Q: What does HSE12s give for GaCdSbTe (R3m, #160)?
A: The calculated E$_{g}$ (direct) is 0.651 eV.

Task: estimate the HSE03+SOC result for the (110) face of AgMgSr$_{2}$ (P4/mmm, #123) (11.1 Å thin film) (remark: doubtful).
Answer: density of states N(E) averaged over approximately E$_{F}$ ± 0.2 eV 0.700 states/eV per atom

Q: What does MACE-MPA-0 (machine-learned potential) give for a neutral Na-on-In antisite in NaInGe2O6 (C2/c) (40-atom cell, from the pure elements)?
A: The defect formation enthalpy ΔH$_{f}$ is 3.2 eV.

Q: What does DFT-r2SCAN give for neutral H in an interstitial position (H$_{i}$) in GaIn$_{6}$P$_{4}$As$_{3}$ (Cm, #8) (simulation box of 28 atoms)?
A: The calculated largest energy gap near the Fermi level is 0.561 eV and the calculated highest occupied to lowest unoccupied eigenvalue gap is 0.000 eV.